DFT results

Calculations on the TS for Mo-O bond rupture in MoO2(OH)-OMoO2OH (cluster model of MoO3) by aqueous OH⁻ (4 further explicit waters, etchant at 1 mol/L, hydrolysis; at this point: Mo-O breaks) with ωB97M-V/SMD//B3LYP-D4 yield a Wiberg bond index of the Mo–O bond to the leaving group of 0.05, an IAO charge on the central Mo atom of 1.90 e and a partial charge on the leaving oxygen from intrinsic atomic orbital analysis of -0.78 e. Calculations on the transition state for hydrolysis of the Mo-O bond of the MoO2(OH)-OMoO2OH cluster model of MoO3 in water (1 further explicit water, in pure water, hydrolysis; at this point: Mo-O breaks and 2 H transfers) with ωB97M-V/SMD//B3LYP-D4 yield a Wiberg bond index of the Mo–O bond to the leaving group of 0.13, an IAO charge on the central Mo atom of 1.94 e and a partial charge on the leaving oxygen from intrinsic atomic orbital analysis of -0.74 e. Calculations on the intermediate that forms as HF cleaves the Mo–O bond of an aqueous MoO2(OH)-OMoO2OH cluster representing MoO3 (1 further explicit water, etchant at 1 mol/L, a path on which the metal first binds the new group; at this point: with the bond whole and a new group other than water on the metal) with ωB97M-V/SMD//B3LYP-D4 yield a Wiberg bond index of the Mo–O bond to the leaving group of 0.64, an IAO charge on the central Mo atom of 1.93 e, a partial charge on the leaving oxygen from intrinsic atomic orbital analysis of -0.79 e and a WBI(Mo–F, new bond) of 0.58.